DFT results

LaCu2F6 in C2/m by HISS => largest single-site spin moment (m_max) 0.448 μ_B
RbAu2PSe4(010) slab in No. 23, 12.0 Å film by DFT (LDA) => ionization potential 4.9 eV
Y3Sc2Al2N7 in No. 12, O_{N} defect (next to 3 Al and 3 Y), 1 in 21 by DFT-PBEsol => unit-cell parameter a 5.568 Å, lattice constant b 3.209 Å, unit-cell parameter c 18.35 Å, mean dopant-site bond length (CN = 6) 2.332 Å, relative change in volume per atom -0.169 %
PtCu2Al in No. 12 by DFT-HSE06 => DOS near EF (about ±0.2 eV) 0.225 states/eV per atom, ⟨vF⟩ 10.75 10⁵ m/s
Sr2ScSbO6, thin (010)-oriented layer, about 11 Å thick, with S for the outermost O by DFT-r2SCAN => ionization potential 6.7 eV
Zr3Ti4As4 in No. 71, Ge_{As} defect (8-fold site), 12.5% Ge by optB88-vdW => DOS near EF (about ±0.4 eV) 0.757 states/eV per atom
CrTaC2 in P4/mmm, (110) surface, 6.5 Å film by DFT-PBEsol => mean nearest-neighbour distance 2.067 Å, slab thickness between the outermost nuclei 4.411 Å, separation of the closest pair of atoms 1.917 Å
Ga4NP2As(11-20) slab in No. 156, 7.4 Å film by r²SCAN+D3(BJ)+SOC => electron affinity χ 4.0 eV
FeRh2Pt in I-4m2, (100) surface, 7.6 Å film by DFT-PBEsol => net magnetic moment μ 1.0 μB per atom
Y2ScGaN in No. 123, V_{Ga}^{0} defect, 30-atom cell, from the pure elements by DFT (LDA) (remark: doubtful: it includes the strain energy of another functional's geometry) => defect formation enthalpy ΔHf 3.7 eV
LaGaSe2 in No. 26 by vdW-DF2 => calculated largest eigenvalue gap in the neighborhood of the Fermi level 0.745 eV, calculated HOMO-LUMO energy gap ΔEHL 0.745 eV
TiZn6 in R-3m, (0001) surface, 13.8 Å film by DFT-HSE06 => workfunction 3.8 eV
Cs2PoI6 in Fm-3m, (111) surface, 6.8 Å film by DFT-r2SCAN => electron affinity χ 3.9 eV
W2MoSi5C8 in R3m by OFR2 => DOS near EF (about ±0.4 eV) 0.332 states/eV per atom
K2NaInSb2 in No. 64, V_{In}^{0} defect, 24-atom cell, from the pure elements by r²SCAN+D3(BJ) (remark: doubtful: it includes the strain energy of another functional's geometry) => defect formation enthalpy ΔHf 2.9 eV
TaSe2, Ta_{Se}^{0} defect in a sheet, 36-atom cell by r²SCAN+D3(BJ) => calculated HOMO-LUMO energy gap ΔEHL 0.000 eV